First-principles data

cubic ScPt3(110)/cubic ZnSe(110) interface; r²SCAN+rVV10 with HSE06 band edges (remark: this method failed a lab check: a barrier's change between two metals on one substrate); Ec − EF at the interface: 0.791 eV; EF − Ev at the interface: 1.55 eV
Im-3m Nb(110) on F-43m GaSb(110); r²SCAN+rVV10 with HSE06 band edges (remark: this method failed a lab check: a barrier's change between two metals on one substrate); Ec − EF at the interface: 0.307 eV; EF − Ev at the interface: 0.307 eV
Fm-3m Ag(110) on Pnma Sb2Se3(101), fit 4; r²SCAN+rVV10 with HSE06 band edges (remark: this method failed a lab check: a barrier's change between two metals on one substrate); Ec − EF at the interface: 0.492 eV; EF − Ev at the interface: 0.848 eV
monolayer ZrSe3 on Pb(110); r²SCAN+rVV10 with HSE06 band edges (remark: the sheet didn't stay whole; this method failed a lab check: a barrier's change between two contacts, against spectra); Ec − EF at the interface: 0.387 eV; EF − Ev at the interface: 0.837 eV
tetragonal MoO2(001)/InSe(0001) [P6_3/mmc] interface; r²SCAN+rVV10 with HSE06 band edges (remark: this method failed a lab check: a barrier's change between two metals on one substrate); Ec − EF at the interface: -0.264 eV; EF − Ev at the interface: 1.39 eV
orthorhombic Ir2Si(100)/orthorhombic In4Se3(100) interface; r²SCAN+rVV10 with HSE06 band edges (remark: this method failed a lab check: a barrier's change between two metals on one substrate); Ec − EF at the interface: -0.193 eV; EF − Ev at the interface: 0.816 eV
bcc Mo(110)/cubic BN(110) interface; r²SCAN+rVV10 with HSE06 band edges (remark: this method failed a lab check: a barrier's change between two metals on one substrate); Ec − EF at the interface: 3.00 eV; EF − Ev at the interface: 2.80 eV
MoSi2-type TaNi2(001)/orthorhombic LaGaO3(100) interface; r²SCAN+rVV10 with HSE06 band edges (remark: this method failed a lab check: a barrier's change between two metals on one substrate); Ec − EF at the interface: 1.87 eV; EF − Ev at the interface: 3.63 eV
fcc Co(110)/scheelite CaWO4(112) interface; r²SCAN+rVV10 with HSE06 band edges (remark: this method failed a lab check: a barrier's change between two metals on one substrate); Ec − EF at the interface: 1.08 eV; EF − Ev at the interface: 4.50 eV
Sn(100) coating on Hf-terminated orthorhombic perovskite-structured SrHfO3(101); r²SCAN+rVV10 with HSE06 band edges; Ec − EF at the interface: 2.28 eV
Zn(0001) contact to HfSe2 monolayer; r²SCAN+rVV10 with HSE06 band edges (remark: this method failed a lab check: a barrier's change between two contacts, against spectra); Ec − EF at the interface: 0.207 eV; EF − Ev at the interface: 0.929 eV
cubic TiN(100)/tetragonal BiOF(001) interface; r²SCAN+rVV10 with HSE06 band edges (remark: this method failed a lab check: a barrier's change between two metals on one substrate); Ec − EF at the interface: -0.189 eV; EF − Ev at the interface: 4.39 eV
B2 VTc(110)/ferroelectric orthorhombic HfO2(110) interface; r²SCAN+rVV10 with HSE06 band edges (remark: this method failed a lab check: a barrier's change between two metals on one substrate); Ec − EF at the interface: 2.26 eV; EF − Ev at the interface: 3.78 eV
R-3m Sb(0001) on Fm-3m MgSe(100); r²SCAN+rVV10 with HSE06 band edges (remark: this method failed a lab check: a barrier's change between two metals on one substrate); Ec − EF at the interface: 1.42 eV; EF − Ev at the interface: 1.12 eV
monolayer phosphorene on Ti(11-20); r²SCAN+rVV10 with HSE06 band edges (remark: the sheet didn't stay whole; this method failed a lab check: a barrier's change between two contacts, against spectra); Ec − EF at the interface: 1.40 eV; EF − Ev at the interface: 0.113 eV
hexagonal Zr(0001)/tetragonal Cu2ZnSnSe4(100) interface; r²SCAN+rVV10 with HSE06 band edges (remark: this method failed a lab check: a barrier's change between two metals on one substrate); Ec − EF at the interface: 0.424 eV; EF − Ev at the interface: 0.339 eV